compound	space group	system	functional	remark	result
Zn2CdBeS4	R3m	neutral Cu interstitial, 32-atom supercell	r2SCAN+rVV10	doubtful	net spin magnetisation per cell 0.259 μ_B; maximum site-projected spin moment 0.024 μ_B
AgLaOSe(100)	P4/nmm	slab thickness = 6.1 Å	PBEsol	-	E_surf 0.92 J/m²
Si7C3Ge4	Cm	-	r2SCAN	-	density of states N(E) averaged over approximately EF ± 0.4 eV 0.073 states/eV per atom
V2MnBaK2O8	P-3m1	neutral vacancy on the O sublattice (2-fold site), 28-atom supercell	HSE06	-	calculated max. energy gap near EF 1.883 eV; calculated E_gap (HOMO-LUMO) 1.883 eV; net spin magnetisation per cell 10 μ_B; maximum site-projected spin moment 4.188 μ_B
KLaSiS4	P21	-	vdW-DF3-opt2	-	calculated max. energy gap near EF 2.734 eV; calculated E_gap (HOMO-LUMO) 2.734 eV
CaCs4F5	I4/m	-	r2SCAN	-	density of states N(E) averaged over approximately EF ± 0.4 eV 0.151 states/eV per atom
PtSc6SeS	P-6	-	LDA	-	density of states N(E) averaged over approximately EF ± 0.4 eV 1.058 states/eV per atom; formation energy referenced to the P-62m phases of Sc6PtSe2 and Sc6PtS2 1.420 meV per atom
ordered Ge0.25Si0.75(110)	I-42d	hydrogen-terminated film, 11.6 Å thick	LDA	-	VBM depth below vacuum 4.67 eV
NbNaK2O4(100)	I-4	slab thickness = 5.7 Å	PBEsol	-	mean nearest-neighbor separation 2.077 Å; z_max − z_min of the slab's atomic positions 3.439 Å; min. internuclear distance 1.849 Å
Ga2Pt2Ca(100)	P4/nmm	slab thickness = 6.1 Å	PET-MAD-S 1.6 (machine-learned potential)	-	E_surf 1.13 J/m²
NiAl2O4 (nickel aluminum oxide)	I41/amd	Hf incorporated on the Al sublattice, substitution level 1/8	PBEsol	-	density of states N(E) averaged over approximately EF ± 0.4 eV 0.397 states/eV per atom; electron spin polarization in an energy window around EF -99.87 %; net spin magnetisation per cell 7 μ_B; maximum site-projected spin moment 1.454 μ_B
TlLaInCuCl6	R3	-	HSE06	-	median ħω of optical transitions 7.772 eV
Ti5Ge3	P63/mcm	Nb incorporated on the Ti sublattice (8-fold site), substitution level 1/20	r2SCAN+SOC	-	density of states N(E) averaged over approximately EF ± 0.4 eV 0.670 states/eV per atom
AlIn2ScN4	I-4	-	r2SCAN+D3(BJ)	-	ΔHf -0.93 eV/atom
NbTi3Ge8	C222	Zr incorporated on the Ti sublattice (site 2 of 2), substitution level 1/6	HSE06	doubtful: it includes the strain energy of another functional's geometry	substitutional energy -0.33 eV
α-iron disilicide	-	Sb incorporated on the Fe sublattice, substitution level 1/8	MACE-MPA-0 (machine-learned potential)	-	substitutional energy 5.92 eV
Ta3MoIr8Co4	Cm	-	MACE-MPA-0 (machine-learned potential)	-	K0 313 GPa
Ga2Hg3ZnV2	Fmmm	-	HSE06	-	longitudinal acoustic velocity (polycrystalline average) 4.017 km/s; speed of sound (shear waves, polycrystal) 2.090 km/s; Debye temperature from elastic constants 272.3 K
CuPt5Mg4	P4/mmm	-	PBEsol	-	wavenumber of the lowest-lying optical phonon at the Brillouin zone centre (negative if imaginary) 46.90 1/cm
Fe5Al	C2/m	Ni substituting for Fe (next to 8 Fe), 1 in 20	HSE06	doubtful: it includes the strain energy of another functional's geometry	substitutional energy -0.12 eV
Al2Ge2O7	P21/m	neutral Al antisite on the Ge site (site 1 of 2), 44-atom supercell	MS-B86bl	-	net spin magnetisation per cell 1 μ_B; maximum site-projected spin moment 0.397 μ_B
ZrMgSb2(10-10)	P-3m1	slab thickness = 14.1 Å	LDA	-	density of states N(E) averaged over approximately EF ± 0.2 eV 0.353 states/eV per atom
Co3V(0001)	R-3m	slab thickness = 13.9 Å	r2SCAN+rVV10	doubtful	electron work function 5.11 eV
Ca4GeS5(100)	I4	slab thickness = 13.3 Å	PBEsol	-	E_surf 0.60 J/m²